Within WC, PbSnSe$_4$O$_{12}$ in P-1 is found to have an enthalpy of mixing ΔH$_{mix}$ from the P21/c end members SnSe$_2$O$_6$ and PbSe$_2$O$_6$ of -2.055 meV/atom.